Computed values

Within r²SCAN+rVV10, the (101) face of Sr<sub>2</sub>La<sub>4</sub>Sn<sub>3</sub>O<sub>2</sub> (space group I4/mmm) (9.7 Å thick) is found to have an ionization energy of 2.55 eV.